Computed values

At the HSE06 hybrid DFT level, Ge in place of Si at the interface of ZrSi(001) on Si(111) (1.95×10¹⁴ per cm²) (remark: the contact is strongly strained; an idealized interface; the same calculation in r2SCAN failed its lab check) shows an energy relative to the main interface site (in place of Si, in the interior of Si) of 0.13 eV, an energy relative to the main interface site (in place of Si, in the third atomic layer of Si) of 0.13 eV, an energy relative to the main interface site (in place of Si, in the first atomic layer of Si) of 0.00 eV, an energy relative to the main interface site (in place of Si, in the first atomic layer of ZrSi) of 0.11 eV and an energy relative to the main interface site (in place of Si, in the interior of ZrSi) of 0.37 eV. At the r2SCAN meta-GGA level, Sb in place of Si at the interface of SiO2 on Si(001), model with a dimer (1.69×10¹⁴ per cm²) (remark: a nearly equal site gives another shift; energies inside the oxide are probably several eV too high; an idealized interface; this method failed its lab check) shows an energy relative to the main interface site (in place of Si, in the interior of Si) of 0.03 eV, an energy relative to the main interface site (in place of Si, in the sixth atomic layer of Si) of 0.06 eV, an energy relative to the main interface site (in place of Si, in the third atomic layer of Si) of 0.05 eV, an energy relative to the main interface site (in place of Si, in the second atomic layer of Si) of 0.00 eV, an energy relative to the main interface site (in place of Si, in the first atomic layer of Si) of 1.14 eV and an energy relative to the main interface site (in place of Si, in the interior of SiO2) of 5.38 eV.